r²SCAN+rVV10 run on CdSnAs2 (space group P3m1) finished: shear modulus G = 19 GPa, E = 50 GPa; vs experiment: CdSnAs2 (I-42d): Young's modulus = 75.3 GPa
r²SCAN+rVV10 run on B₁₄As₃P₁₁ (space group R3m, #160) finished: B_0 = 165 GPa
r²SCAN, against HSE06's band edges run on Cu2ZnSiSe4 (space group Pc), interstitial H finished: donor ionization energy = 1.14 eV, deepest defect level measured from the nearest band edge = 0.87 eV, acceptor energy level E_A measured from the top of the valence band = 0.87 eV, ΔE_form(H_i, q = +1) at the VBM = 1.00 eV
r2SCAN meta-GGA run on Bi₁₂IrTa₂ReO₂₈(001) surface (space group P1, #1) (remark: may be polar) finished: surface formation energy = 0.6 J/m2
HSEsol run on NH₄Cu₂Mg₂Br₇ (space group Pc, #7) finished: calculated lowest direct bandgap = 3.53 eV, mass per unit volume = 3.54 g/cc, energy relative to competing phases = 40 meV per atom
r2SCAN meta-GGA run on Mg₂FeIr₅B₂(100) surface (space group P4/mbm, #127) finished: surface formation energy = 2.4 J/m2
r²SCAN+U run on Sr₅Ti₇O₁₉ (space group Pmma, #51) finished: net magnetic moment μ = 0.0 Bohr magnetons per atom
r²SCAN+rVV10 run on Sr₃IrO₆ (space group Fddd, #70) finished: calculated band-gap energy = 0.7 eV
HSE06 hybrid DFT run on orthorhombic Y2W3O12 (space group Pbcn) finished: calculated lowest direct bandgap = 6.23 eV
r2SCAN meta-GGA run on LaNi₂Ru₃(303̄1) surface (space group P6/mmm, #191) finished: vacuum work function = 3.8 eV
r²SCAN+rVV10 run on GeSe2 (space group P-3m1) finished: calculated band-gap energy = 0.0 eV; vs experiment: GeSe2 (amorphous): optical gap = 2.2 eV (optical absorption)
r2SCAN meta-GGA run on hexagonal Laves phase HoMg₂ finished: shear modulus G = 27 GPa, E = 68 GPa
r2SCAN meta-GGA run on ScRuB2 (space group Pnma), (101) surface finished: surface formation energy = 2.2 J/m2
RPBE run on inverse perovskite La₃InO(100) surface (remark: on the La2O side of (100), with the saddle 0.63 eV below the gas) finished: activation barrier E_a for dissociating gaseous N₂ on the surface, calculated with the RPBE functional = 0.00 eV
r²SCAN+rVV10 run on BaNiC₂ (space group P4/mmm, #123) finished: net magnetic moment μ = 0.0 Bohr magnetons per atom
HSE06 hybrid DFT run on ZnF2 (space group I-42d) finished: heat of formation = -2.4 eV per atom; vs experiment: ZnF2 (P42/mnm): formation enthalpy = -764.4 kJ/mol (298 K, fluorine bomb calorimetry)
r2SCAN meta-GGA run on Ni2NbSn (space group Fm-3m) finished: shear modulus G = 47 GPa, E = 129 GPa
r²SCAN+D4 run on Hf₂GeTe₂ (space group P6₃/mmc, #194) finished: B_0 = 39 GPa
r2SCAN meta-GGA run on Ac5RuS4 (space group P63/mmc) finished: mass per unit volume = 7.81 g/cc, energy relative to competing phases = 106 meV per atom, cohesive energy = 5.34 eV per atom, density of states at the Fermi energy = 0.44 per eV per atom
r2SCAN meta-GGA run on Ni2Pd3 (space group C2/c) finished: net magnetic moment μ = 0.5 Bohr magnetons per atom
r2SCAN meta-GGA run on Rb₂PdGeO₄ (space group P1̄, #2) finished: mass per unit volume = 4.99 g/cc, energy relative to competing phases = 99 meV per atom, cohesive energy = 4.05 eV per atom
HSE06 hybrid DFT run on Cu3Mg2In3Si4S16 (space group P-4) finished: calculated lowest direct bandgap = 2.99 eV, calculated E_g (with SOC) = 2.81 eV
r²SCAN+rVV10 run on Mg₃In₄(131) surface (space group Cmmm, #65) finished: vacuum work function = 3.9 eV
r2SCAN meta-GGA run on Mo₂Ir₂B (space group P6₃/mmc, #194) finished: B_0 = 309 GPa